Within r²SCAN+rVV10//rev-vdW-DF2, the reaction chd* → cyclo[CH2CHCHCHCHCH]* + H* on Al-terminated Al3Ti(110) (chd: 1,3-cyclohexadiene) (remark: not checked against measurements) is found to have a Δ_rE for separately adsorbed species of 0.10 eV.
Within r2SCAN, Sn substituting for Ti in amorphous TiSi (mean of the per-site values) (remark: not checked against measurements; a learned potential made the glass; other atoms move most in some hops; some hops end in hardly any well; some hops differ from the host atom's; sites were chosen for an easy hop of the host's atom) is found to have a vacancy-assisted diffusion activation energy measured from the Ti self-diffusion value (difference of migration barriers, less the binding to the vacancy) of -0.51 eV.
the ion-pair process e⁻ + Mo(CO)₄(PF₃) → [Mo(CO)₃(PF₃)]⁻ + [CO]⁺ + e⁻ (gas phase) was studied in r²SCAN-D4//ωB97X-D3(BJ) (remark: not checked against measurements), where its 0 K thermochemical limit for the reaction equals 13.63 eV.
Within r2SCAN, an O atom (neighbours Zn at 1.89 Å (which has 4 O), Zn at 1.90 Å (4 O), In at 2.06 Å (5 O); 2.43 Å from the defect) at interstitial H (charge 0; as H on metal; nearest metals Zn at 1.8 Å, In at 2.1 Å, In at 2.7 Å, Ga at 3.2 Å and In at 3.5 Å) in amorphous InGaZnO₄ generated with a cooling rate of 270 K/ps (remark: a learned potential made the glass; the structure isn't a minimum in HSE06; this form is never the stable one in HSE06) is found to have a ¹⁷O isotropic hfcc of -30.4 MHz, a smallest-magnitude principal value of the ¹⁷O hyperfine tensor of -7.4 MHz, a principal ¹⁷O HFCC (middle in magnitude) of -7.5 MHz and a ¹⁷O hyperfine tensor eigenvalue of greatest magnitude of -76.2 MHz.
Within r²SCAN ΔSCF on r²SCAN+rVV10 geometries, a B atom (in B2H5; bonded to 3 H and B, and to 2 Rh of the surface; one of 2 alike) of reacted B2H6 (split into B2H5 (on Rh) and H (on Rh)) on uncovered (111) face of rhodium (areal coverage of 1.01 per square nanometer) (remark: its lab check passed, but had no case like this; other products may be lower) is found to have a B 1s binding energy (referenced to the Fermi level, calibrated to one measured line) of 188.93 eV.
Within r²SCAN+rVV10, an SnS-type monolayer of GeSe (at -2% strain along the armchair axis with the other axis held, in a form with no polar shift, on the polar form's lattice) (remark: not checked against measurements; the gap closes away from the polar form, so it's sensitive to the k-mesh) is found to have an E_tot w.r.t. the polar form of 449.90 meV per 4-atom cell.
near-interface H interstitial in Si₄O₅N₂/Si(001) (8.2 Å into the Si from interface 2, bonded to 2 Si at charge +1, bonded to 1 Si at charge -1, Fermi level at the VBM of Si, against H2 molecules) was studied in HISS (remark: one site in one model; not checked against measurements), where its formation energy for a defect charge of +1 equals 0.61 eV, its formation energy for a defect charge of 0 equals 1.78 eV and its formation energy for a defect charge of -1 equals 2.83 eV.
plasma-free (thermal) ALD of Mo on Mo(110) (dosing order: H2Mo(EtCp)2, N₂H₄) (doses: 10 Pa for 2 s then 100 Pa for 10 s, with 5 s purges) was studied in a mean-field microkinetic model on RPBE//rev-vdW-DF2 (worse than guessing on published processes) (remark: this model missed its lab check; the precursor already loosens a ligand as it lands; the model has no sink for the precursor's carbon, so any that stays limits growth; saturation is unsure, as dense layers rebuild the surface; no growth of Mo, with solid MoN favoured; that may be false, as this functional puts deposition too far uphill), where its net Mo loading per cycle at T = 100 °C equals 0.00 atoms/nm².
diffusion of the N self-interstitial along the (10-12) twin boundary in WC-type TaN was studied in r2SCAN (remark: not checked against measurements), where its migration energy along [12̄10] equals 0.99 eV, its migration energy along [101̄1̄] equals 3.40 eV, its excess migration barrier over bulk for the easiest direction equals -1.71 eV and its migration barrier in the easiest direction minus the bulk's, plus the segregation energy equals -6.90 eV.
Within optB88-vdW//rev-vdW-DF2, acac adlayer/NiAl(110) (Al/Ni termination) (0.94 nm² cell, acac: acetylacetonate) (remark: not checked against measurements) is found to have an adlayer formation energy per adsorbate at 1.1 nm⁻², from CH₄(g), H₂O(g) and H₂(g) of 3.70 eV, an adlayer formation energy per adsorbate at 2.1 nm⁻², from CH₄(g), H₂O(g) and H₂(g) of 3.60 eV, an adlayer formation energy per adsorbate at 3.2 nm⁻², from CH₄(g), H₂O(g) and H₂(g) of 3.76 eV and an adlayer formation energy per adsorbate at 4.3 nm⁻², from CH₄(g), H₂O(g) and H₂(g) of 4.16 eV.
The reaction O-Zr(NMe2)3* + H2O → O-Zr(NMe2)2(OH)* + HNMe2 (co-reactant's ligand exchange; following O-H* + Zr(NMe2)4 → O-Zr(NMe2)3* + HNMe2; the grafted Zr is bonded to one O and one OH of the surface) on silanol-terminated SiO₂(101) in the α-cristobalite structure, α_OH = 4.9 OH/nm² (single silanols only) (A = 1.63 nm² per surface cell) was studied in RPBE//r²SCAN+rVV10 (remark: not checked against measurements; other bonds change too; the starting surface has a lower form), where its net reaction energy including product desorption, from separated reactants to separated products equals -1.37 eV and its reaction energy excluding product desorption (separated reactants to adsorbed products) equals -0.91 eV.
Within RPBE//rev-vdW-DF2, C₂H₆ on Hf/N-terminated HfN(100) (remark: the same calculation in rev-vdW-DF2 missed its lab check; the program warned about an electronic state) is found to have a ΔE_ads (negative for stable adsorption) of 0.17 eV and a formation energy (reference species: CH₄(g), H₂(g)) of 0.99 eV.
Within PBEsol, an Au-for-Ru substitution (AuRu) in B2 RuAl (Pm3̄m) (remark: not checked against measurements) is found to have a relaxation volume ΔV_rel of 3.2 Å^3, a strain derivative of the formation energy under tensile biaxial strain in the (001) plane of -46 meV/% and a slope of defect formation energy vs. axial tensile strain, uniaxial stress in the [100] direction of -15 meV/%.
Within LAK ΔSCF on r²SCAN geometries, a Ga atom (neighbours O at 1.82, 1.85 and 1.87 Å; H at 1.55 Å; nearest metal Ga at 3.10 Å; 1.55 Å from the defect) at an O vacancy holding two H (charge 0; as two H on metals; the missing O was bonded to 2 Ga and 2 Zn; nearest metals Zn at 1.8 Å, Ga at 2.0 Å, Ga at 2.1 Å, Zn at 2.3 Å and Ga at 3.3 Å) in amorphous gallium-zinc oxide (5:1 Ga:Zn) (remark: not checked against measurements; a learned potential made the glass) is found to have a Ga 2p core-level binding energy shift relative to the Ga average in the defect-free film of -0.30 eV.
H2 adsorbed on Ru(0001) precovered with 1.3 dmpd per nm² (1.59 nm² cell, dmpd: 2,4-dimethylpentadienyl) was studied in optB88-vdW//rev-vdW-DF2 (remark: the same calculation in rev-vdW-DF2 missed its lab check on clean surfaces), where its ΔE_ads (negative for stable adsorption) equals -0.47 eV.
Within scalar-relativistic MP2, an isolated pair of neutral Te and I atoms (lowest electronic state found, relative to the separate atoms) (remark: not checked against measurements) is found to have a two-body interaction energy at 2.4 Å separation of -1.665 eV.
Within scalar-relativistic r²SCAN, the Na–Bi pair (neutral atoms, isolated) (lowest electronic state found, relative to the separated-atom limit) (remark: not checked against measurements) is found to have a two-body interaction energy at 0.6 Å separation of 784.9 eV, a two-body interaction energy at 0.7 Å separation of 471.3 eV and a two-body interaction energy at 0.8 Å separation of 297.8 eV.
Mg on Ga's site with added H (charge 0; 4.3 Å into the amorphous InGaZnO4 from the interface; nearest its centre are O at 1.1 Å, H at 1.5 Å and Mg at 1.5 Å) in a stack of a-SiO₂/a-InGaZnO₄ stack (model 2) was studied in PBEsol on HSE06 geometries (remark: atoms' shifts narrowly missed their lab check; one small model of the interface), where its initial-state contribution to the defect-induced O 1s binding-energy shift of an atom 1.1 Å from the defect's center equals -0.27 eV, its initial-state contribution to the defect-induced O 1s binding-energy shift of an atom 2.2 Å from the defect's center equals -0.53 eV, its initial-state contribution to the defect-induced O 1s binding-energy shift of an atom 2.4 Å from the defect's center equals 1.42 eV, its initial-state contribution to the defect-induced Ga 2p binding-energy shift of an atom 2.4 Å from the defect's center equals 0.08 eV, its initial-state contribution to the defect-induced O 1s binding-energy shift of an atom 2.5 Å from the defect's center equals -0.79 eV and its initial-state contribution to the defect-induced Ga 2p binding-energy shift of an atom 2.8 Å from the defect's center equals -0.17 eV.
Within harmonic transition-state theory on r²SCAN+rVV10//rev-vdW-DF2, the reaction CHNH* → HCN* + H* on Si-terminated IrSi(011) (axes b < a < c) (remark: the same calculation in rev-vdW-DF2 missed its lab check on barriers) is found to have a log10 of the forward rate constant in s⁻¹ at 200 °C of -3.4, a log10 of the forward rate constant in s⁻¹ at 300 °C of -0.5, a log10 of the forward rate constant in s⁻¹ at 400 °C of 1.6 and a log10 of the backward rate constant in site⁻¹ s⁻¹ at 300 °C and unit coverages of 3.2.
the gas-phase dissociative electron attachment e⁻ + P(OH)3 → P(OH)2⁻ (as loosely held pieces) + OH was studied in r²SCAN-D4//ωB97X-D3(BJ) (remark: not checked against measurements; a ground state's spin is unsure), where its 0 K thermochemical limit for the reaction equals 3.61 eV.
F on C's site next to a vacancy of C in 4H-SiC (P63mc) (in its lowest form at each charge) was studied in r2SCAN (remark: not checked against measurements), where its relaxation volume (charge state +1, electron reservoir at the VBM) equals 3.5 Å^3, its relaxation volume for q = +1, E_F at the CBM equals 3.9 Å^3, its change in formation energy per unit tensile biaxial strain in the (001) plane for charge state +1 with the Fermi level at the valence band maximum equals 69 meV/%, its strain sensitivity of the defect formation energy under [100] uniaxial tensile stress, signed minimum over orientations (q = +1, Fermi level at VBM) equals -58 meV/% and its strain coefficient of the formation energy (tension positive) for uniaxial loading along [100] with free lateral relaxation, most positive over orientations, charge +1, Fermi level at E_V equals 199 meV/%.
An O atom (neighbours Ga at 1.84 Å (which has 4 O), Zn at 1.94 Å (4 O), In at 2.13 Å (6 O)) in amorphous 3:1:2 indium-gallium-zinc oxide (pristine, quenched model 2, 1 eV broadening, energies calibrated against the measured ZnO peak) was studied in r²SCAN with a full core hole (remark: such values missed their lab check; a learned potential made the glass), where its O K-edge absorption onset at a cross section of 0.25 Mb equals 532.20 eV, its center of mass of the O K-edge XAS spectrum between 528 and 548 eV equals 538.42 eV, its O K-edge XAS peak position (1st of 3 peaks) equals 534.2 eV, its energy of the 2nd of 3 maxima in the oxygen K-edge X-ray absorption spectrum equals 536.9 eV and its oxygen K-edge NEXAFS peak position (3rd peak out of 3) equals 540.3 eV.
Within r²SCAN on r²SCAN+rVV10 geometries, a C atom (in C6H16NSi; bonded to 3 H and C; one of 4 alike) of reacted SiH3(NiPr2) (split into C6H16NSi (on Cu) and H (on Cu)) on bare Cu(111) (coverage 1.14 per nm²) (remark: other products may be lower; the hole is probably overscreened in this small cell; a charge-transfer final state, so the main line may lie higher) is found to have a Bader charge on core-ionised C, counting the hole's positive charge of -1.11 e and a number of electrons gained by the adsorbate on core-hole formation from Bader analysis, which overestimates the charge transfer of 0.66.
the gas-phase reaction MoBr4 + NH3 → MoBr3(NH2) + HBr was studied in r²SCAN-D4//PBE0-D3(BJ) (remark: not checked against measurements; the barrier from the reactants' complex may be much higher), where its one-step activation enthalpy at 298 K relative to the separated reactants equals 63.5 kJ mol⁻¹.
an N dangling bond bonded to three Ga in the Al₂SiO₅/GaN(0001) interfacial region (1.2 Å deep in GaN, interface 2, N-face (0001̄) GaN/Al₂SiO₅) was studied in HSE06 (remark: one site in one model), where its spin-only total magnetic moment of the supercell, charge state 0 equals 1 Bohr magnetons, its d_min of the N atom (bond to Ga, q = 0) equals 1.922 angstrom, its IAO atomic charge of N for the defect in charge state 0 equals -0.57 e and its Hirshfeld spin moment of the N atom carrying the most spin, charge state 0 equals 0.76 Bohr magnetons.
An O atom (bonded to 2 In and 1 Zn; 3.08 Å from the defect) at an O vacancy holding one H (charge -1; as H on metal; the missing O was bonded to 1 In and 3 Zn; nearest metals Zn at 1.5 Å, Zn at 1.7 Å, Zn at 1.8 Å, Zn at 2.6 Å and Zn at 2.9 Å) in amorphous indium-zinc oxide (1:3 In:Zn) was studied in LAK on r²SCAN geometries (remark: such values missed their lab check; a learned potential made the glass; metals trap two of the electrons, and in HSE06 such forms are almost never as stable as charge +1), where its C_Q(¹⁷O) equals 4.56 MHz.
the gas-phase dissociative electron attachment e⁻ + AlCl2(OtBu) → AlCl(OtBu)⁻ + Cl was studied in B2GP-PLYP-D3(BJ)//ωB97X-D3(BJ) (remark: not checked against measurements), where its 0 K thermochemical limit for the reaction equals 3.14 eV.
Within transition-state theory on PBEsol with r²SCAN+rVV10's prefactor, an adsorbed Ru monomer on compressively strained Ir(111) (3%, biaxial) (remark: not checked against measurements) is found to have a single-path hopping rate in the most favorable direction at 25 °C of 5.2e+08 s⁻¹, a single-path hopping rate in the most favorable direction at 100 °C of 2.7e+09 s⁻¹, a single-path hopping rate in the most favorable direction at 250 °C of 1.8e+10 s⁻¹ and a single-path hopping rate in the most favorable direction at 400 °C of 5.1e+10 s⁻¹.
ZrO₂:La,Ta (12.5 and 12.5 cat%, respectively) in the monoclinic P21/c phase (fully relaxed, single Zr₂₄La₄Ta₄O₆₄ SQS) was studied in r²SCAN+rVV10, where its effective coordination number around La equals 6.6, its average bond length of La equals 2.358 angstrom, its effective coordination number around Zr equals 6.6, its average bond length of Zr equals 2.149 angstrom, its effective coordination number around Ta equals 6.4 and its average bond length of Ta equals 2.045 angstrom.
Within r²SCAN + Boltzmann transport, CsCl-type RhAl(110) with 8.0 C atoms per nm², deposited at random and annealed (mean of 2 samples, 100 Å² surface cell) (remark: this method missed its lab check on pure metals; a wider cell would probably scatter more) is found to have a 1 - p (0 for a specular surface) of 0.658, a surface-scattering contribution to the resistivity–thickness product per surface, thick-film limit, averaged over current directions of 18.61 μΩ cm nm, a one surface's contribution to (ρ − ρ_0)d in a thick film with current along [001] of 23.57 μΩ cm nm and a one surface's contribution to (ρ − ρ_0)d in a thick film with current along [11̄0] of 13.67 μΩ cm nm.
A Si-for-Sn substitution (SiSn) in cassiterite (SnO₂) (neutral defects, 1 × 10²⁰ cm⁻³, directionally averaged) was studied in HSE06 (partly with r²SCAN force constants) + T-matrix and Boltzmann transport (remark: the same calculation in r2SCAN missed its lab check), where its reduction in lattice thermal conductivity at 300 K equals 18 % and its Δ(1/κ) at 300 K equals 4.7 m K/kW.
(CH₃)₃CNH₂* → CH₃C(CH₂)(CH₃)NH₂* + H* on W(110) was studied in r²SCAN+rVV10//rev-vdW-DF2 (remark: the same calculation in rev-vdW-DF2 missed its lab check), where its activation energy from the adsorbed reactant equals 0.58 eV and its transition-state energy referenced to the vapor-phase reactant equals -1.02 eV.